Computed values

Crystal; Case; Functional; Remark; Result
the gas-phase reaction Se(NEt2)2 → Se(NHEt)(NEt2) + C2H4; -; CCSD(T)//PBE0-D3(BJ); not checked against measurements; ΔrH(298 K) 77.3 kJ/mol
the gas-phase reaction CoHI → Co + HI; -; ωB97M-V//PBE0-D3(BJ); "not checked against measurements; spin-orbit coupling is treated only roughly"; "ΔrH(298 K) 195.1 kJ/mol; ΔG_rxn at 298 K and 1 bar 166 kJ/mol; ΔG_rxn at 500 K and 1 bar 146 kJ/mol; ΔG_rxn at 700 K and 1 bar 126 kJ/mol"
gas-phase reaction ZnH(NiPr2) → ZnH(NHiPr) + propene; -; r2SCAN-D4//PBE0-D3(BJ); not checked against measurements; ΔrH(298 K) 77.2 kJ/mol
gas-phase reaction Ta(NtBu)(OtBu)3 → Ta(NtBu)(OH)(OtBu)2 + Me2C=CH2; -; PBE0-D3(BJ); not checked against measurements; "ΔrH(298 K) 81.9 kJ/mol; reaction entropy at a temperature of 298 K and a pressure of 1 bar 203 J/(mol K)"
gas-phase reaction TeH(NEtMe) → TeH2 + MeN=CHMe; -; PBE0-D3(BJ); not checked against measurements; "ΔrH(298 K) 28.3 kJ/mol; reaction entropy at a temperature of 298 K and a pressure of 1 bar 157 J/(mol K)"
gas-phase proton-transfer reaction TaCl₅ + CH₃OH → Ta(CH₃O)Cl₄ + HCl; -; CCSD(T)//ωB97X-D3(BJ); the same calculation in ωB97M-V missed its lab check on transition metals' reaction enthalpies; reaction enthalpy ΔHr (298 K) -41.5 kJ/mol
gas-phase reaction SiF3(NiPr2) → SiHF3 + iPrN=CMe2; -; r2SCAN-D4//PBE0-D3(BJ); not checked against measurements; ΔrH(298 K) 142.0 kJ/mol
gas-phase reaction HfCl4 + Si(CH3)(OSiH3)3 → Hf(CH3)Cl3 + SiCl(OSiH3)3; "second reactant: a molecular model of a methyl; surface modeled: a low-k organosilicate"; r2SCAN-D4//ωB97X-D3(BJ); not checked against measurements; reaction enthalpy ΔHr (298 K) 94.8 kJ/mol